formula  space group  system  method  remark  result
Nb4FeSi  P4/mcc  Sn atom occupying a Si lattice site, 1 in 4  GGA-PBE  -  mean density of states in a window of roughly ±0.4 eV centred on E_F 1.012 states/eV per atom
TiSi2O6  C2  -  rigid-ion Morse (force field)  -  V/N 14.4 Å³/atom
Mg2SSe  R-3m  N atom occupying a S lattice site, 1 in 8  GGA-PBEsol  doubtful: the moment doesn't fit the electron count, so bands are partly filled on this k-mesh  cell spin magnetic moment 0.556 Bohr magnetons; highest spin moment of any atom 0.104 Bohr magnetons
Ga2SeS  P-6m2  Cl substituting for S, 1 in 8  rev-vdW-DF2  -  substitution energy 0.91 eV
TaMoSe4  P-3m1  -  LDA  doubtful: it includes the strain energy of another functional's geometry  ΔH_f -0.75 eV per atom
In2Ga4P3Sb3  Pmm2  neutral Sb vacancy (site 2 of 2), 24-atom cell, from the pure elements  r2SCAN+D4  doubtful: it includes the strain energy of another functional's geometry  E_f 2.30 eV
Ge4Te3Se  -  sheet  LDA  -  ΔH_f 0.04 eV per atom
C (carbon)  -  P at a substitutional site in a sheet, 1 in 32  GGA-PBEsol  -  cell spin magnetic moment 1 Bohr magnetons; highest spin moment of any atom 0.053 Bohr magnetons
Mg2STe  P3m1  (11-20) surface, 10.7 Å film  LDA  -  IP 5.70 eV
HfTi3  Imm2  (100) surface, 6.0 Å film  GGA-PBEsol  doubtful  mean density of states in a window of roughly ±0.2 eV centred on E_F 1.272 states/eV per atom
YCI  -  neutral I vacancy in a sheet, 24-atom cell  GGA-PBEsol  -  thickness between the outermost atoms 6.946 Å; mean radial displacement of the defect's first coordination shell (positive outward) 0.118 Å; largest displacement of a host atom 0.126 Å
HfTi3O8  I-42m  -  GGA-PBEsol  -  ΔH_f -3.21 eV per atom